First-principles data

r2SCAN with semicore states predicts that an O atom (bonded to 2 In and 1 Ga at 1.83 to 2.18 Å) in InGaZnO4 in the amorphous phase (defect-free, melt-quenched sample 6) (remark: such values missed their lab check; a learned potential made the glass) has a ¹⁷O quadrupolar coupling constant C_Q of 5.43 MHz.
ωB97X-D3(BJ) predicts that gaseous WF3Cl3⁺ (doublet, cation of: trichlorotrifluorotungsten) has a smallest Cl–W–F valence angle of 87 deg, a largest angle subtended at W by Cl and F of 155 deg, a smallest ∠(F–W–F) of 89 deg and a maximum F–W–F valence angle of 173 deg.
PBE0-D3(BJ) predicts that the gas-phase reaction Y(iPrCp)3 → Y(iPrCp)2 + iPrCp (remark: not checked against measurements) has a BDE_298 of 385.4 kJ mol⁻¹ and a reaction entropy change at 298 K, 1 bar of 223 J/(mol K).
ωB97M-V//ωB97X-D3(BJ) predicts that the reaction AlH3(g) + e⁻ → AlH2⁻(g) + H(g) (remark: not checked against measurements) has a reaction threshold energy from thermochemistry at 0 K of 2.53 eV.
r2SCAN + transition-state theory with a kT/h prefactor predicts that a Si-centred dangling bond with mixed Si₂Ge back-bonding in HfO2/SiO2/Si0.75Ge0.25(001) strained to Si (0.4 Å into the Si0.75Ge0.25 from interface 1, the upper (001) face of Si0.75Ge0.25 against SiO2, total charge 0, reaction: Si• + H2O → Si-OH + H) (remark: one path at one site in one model; the released atom ends up bonded, not free; an end point may not be fully relaxed; the start differs between HSE06 and r2SCAN; not checked against measurements) has a log10(kf/s⁻¹) with zero-point energy correction at 125 °C of 4.4 and a log10(kf/s⁻¹) with zero-point energy correction at 400 °C of 8.1.
transition-state theory on r2SCAN+rVV10 gives dicarbonyl(cyclopentadienyl)(ethyl)ruthenium adsorbed on TiN(111) with a full monolayer of O at the next-layer N lattice sites and 1/3 ML H bonded to O (0.93 nm² surface unit cell, gas-phase pressure of 10 Pa) (remark: not checked against measurements) a base-10 logarithm of the equilibrium fractional coverage of the intact adsorbate at 250 °C, without reactions of -5.9.
HSE06 hybrid DFT gives the copper–boron complex (Cu_i–B_Si) in alpha-quartz silica (lowest-energy configuration for each charge state) (remark: not checked against measurements) a change in defect formation energy at -1.5% volumetric strain under hydrostatic deformation, charge state 0 of -16 meV, a change in defect formation energy at +1.5% volumetric strain under hydrostatic deformation, charge state 0 of 18 meV, a ΔE_form (-2% biaxial strain, (001) plane, q = 0) of -1 meV, a ΔE_form (+2% biaxial strain, (001) plane, q = 0) of 16 meV, a change in defect formation energy at -1% strain under uniaxial stress along [100] for charge state 0, most favorable orientation of -16 meV and a change in defect formation energy at +1% strain under uniaxial stress along [100] for charge state 0, most favorable orientation of -17 meV.
r2SCAN meta-GGA gives a vacancy of O next to a vacancy of O in HfZrO4 [Pc] (an ordered alloy, in its lowest form at each charge) (remark: not checked against measurements) a lowest eigenvalue of the elastic dipole tensor in charge state 0 (positive for lattice expansion) of -9.3 eV, a middle principal value of the elastic dipole tensor Pij at q = 0 (positive = expands the crystal) of -4.0 eV and a largest principal value of the elastic dipole tensor in charge state 0 (positive for lattice expansion) of -2.8 eV.
RPA+rSE@PBEsol//r2SCAN+rVV10 gives H2O adsorbed on fluorinated anatase TiO2(101), with 5.2 terminal F and 5.2 bridging F per nm² (coverage 0.86 × 10¹⁴ cm⁻², molecular state) (remark: not checked against measurements) a ΔE_ads (negative means binding) of -0.42 eV.
transition-state theory on optB88-vdW//r2SCAN+rVV10 predicts that the reaction N-[C4H8O]* + Hf(NEtMe)4 → N-Hf(NEtMe)3* + [C4H8O]NEtMe* (Hf(NEtMe)4 = tetrakis(ethylmethylamido)hafnium) at a full inhibitor layer of butanal (bound by butanal → C4H8O*; 0.9 per nm²) on amorphous Si3N4 with 4.3 NH2 and 4.3 NH per nm² (1.16 nm² cell, gas at 10 Pa) (remark: not checked against measurements; an unconfirmed saddle; crowded by its periodic images; its edge-sharing tetrahedra may be unusually reactive; one patch of a glass that a learned potential made; the product can fall back, so it assumes a further step that takes 1 s; the slab has a lower form; with estimated vibrations) has a log10 of the site-normalized net reaction rate in s⁻¹ at 150 °C, with competing channels neglected of -19.1, a log10 of the site-normalized net reaction rate in s⁻¹ at 250 °C, with competing channels neglected of -14.7 and a log10 of the site-normalized net reaction rate in s⁻¹ at 350 °C, with competing channels neglected of -14.7.
r2SCAN+rVV10 gives CdMe2 adsorbed on bare Cu(111) (coverage 1.14 × 10¹⁴ cm⁻², molecular state) (remark: this method missed its lab check; at best metastable, as a reacted form is lower in r2SCAN+rVV10) a ΔE_ads (negative means binding) of -0.89 eV.
PBE0-D3(BJ) gives the gas-phase reaction [Ta(NH2)5]2 → 2 Ta(NH2)5 (remark: not checked against measurements) a dissociation enthalpy ΔH at 298 K of 125.9 kJ mol⁻¹ and a reaction entropy change at 298 K, 1 bar of 225 J/(mol K).